DFT results

When MgMnW₂O₈ [P1̄] (2 + 2 superlattice) is calculated with r²SCAN+rVV10 (remark: not the ground state), the volume is 11 Å³/atom.

When TaIrRhZn [I-4m2] is calculated with SCAN, the theoretical band gap is 0.0 eV.

When Rb₂ZrI₃Br₃ [R3̄m] (2 + 2 superlattice) is calculated with DFT (LDA) (remark: doubtful), the hole mass (harmonic mean over directions) is 0.582 m_e.

We ran DFT-r2SCAN on D03 Fe₃Ga [Fm3̄m] and found that its theoretical band gap is 0.0 eV.

When Hf₂Ti₂Te₃Se₃ [Pm] (1 + 1 superlattice) is calculated with DFT-PBEsol, the density is 7.798 g/cm³, the mean distance to the nearest neighbour is 2.637 Å, the lattice constant a is 6.620 Å, the lattice constant b is 3.680 Å, the lattice constant c is 9.755 Å and the β of the conventional cell is 106.1 °.

When Mn₆CoNi [P6̄m2] (1 + 1 superlattice) is calculated with DFT-PBEsol, the formation energy is 0.0 eV/atom.

We ran DFT (LDA) on BaCaSeTe [P21/m] (remark: doubtful: it includes the strain energy of another functional's geometry) and found that its formation energy is -2.0 eV/atom.

When TiW [Pm3̄m] is calculated with DFT-PBEsol, the volume is 15 Å³/atom.

When Mo4Co2CuNi [Pmm2] (1 + 1 superlattice) is calculated with DFT-PBEsol, the volume is 13 Å³/atom.

When CuNiZn₂Ge [P2/m] (1 + 1 superlattice) is calculated with MACE-MPA-0 (machine-learned potential), the shear modulus (Hill average) is 42.17 GPa, the Young's modulus (Hill average) is 111.4 GPa, the Poisson's ratio (Hill average) is 0.320, the longitudinal speed of sound in a polycrystal is 4.630 km/s, the transverse speed of sound in a polycrystal is 2.381 km/s and the elastic Debye temperature is 325.3 K.

When La₂ZrTiSi₂ [P4̄m2] is calculated with MACE-MPA-0 (machine-learned potential), the shear modulus (Hill average) is 23.63 GPa, the Young's modulus (Hill average) is 62.16 GPa, the elastic constant C11 is 94.09 GPa, the elastic constant C12 is 61.87 GPa, the elastic constant C13 is 35.53 GPa and the elastic constant C33 is 68.82 GPa.

When V₂SnSb [Pmmm] (1 + 1 superlattice) is calculated with PBEsol+DMFT, the largest lasting moment of a d shell in the paramagnet is 0.322 μB, the largest instantaneous moment of a d shell is 1.922 μB and the mass enhancement of the quasiparticles is 1.378.

When Sc4As2BiSb [R-3m] (1 + 1 superlattice) is calculated with DFT-r2SCAN, the volume is 23 Å³/atom.

We ran mBEEF on Ti₄CdAu [P4/mmm] (1 + 1 superlattice) (remark: doubtful: it includes the strain energy of another functional's geometry) and found that its formation energy is -0.3 eV/atom.

When BeHgSiGeAs₄ [P2] (2 + 2 superlattice) is calculated with MACE-MPA-0 (machine-learned potential), the formation energy is 0.0 eV/atom.

When PdNi₃ [P6₃/mmc] is calculated with DFT-PBEsol, the volume is 12 Å³/atom.

We ran DFT-PBEsol on Mg2SiGeO6 [C2/m] (1 + 1 superlattice) and found that its theoretical band gap is 3.6 eV.

When AgSb [Pmma] is calculated with rSCAN, the density of states within about 0.4 eV of the Fermi level is 0.348 states/eV per atom.

When ordered Ta₁.₅Nb₁.₅Te [R32] (1 + 1 superlattice) is calculated with DFT-HSE06, the theoretical band gap is 0.0 eV.

We ran DFT-r2SCAN on NbVFe [P4/mmm] (1 + 1 superlattice) (remark: doubtful) and found that its volume is 14 Å³/atom.

We ran DFT-HSE06 on TiNb [P3̄m1] (2 + 2 superlattice) and found that its density of states within about 0.4 eV of the Fermi level is 0.972 states/eV per atom.

We ran PBEsol+DMFT on Y₄Ru₂Zn₂BC [P4/mmm] (1 + 1 superlattice) and found that its largest lasting moment of a d shell in the paramagnet is 0.080 μB, its largest instantaneous moment of a d shell is 1.513 μB and its mass enhancement of the quasiparticles is 1.040.

We ran DFT (LDA) on Ag₂Pt [P3̄m1] and found that its volume is 15 Å³/atom.

We ran MACE-MPA-0 (machine-learned potential) on Ti6SnPb [P-3] (3 + 3 superlattice) and found that its bulk modulus is 109 GPa.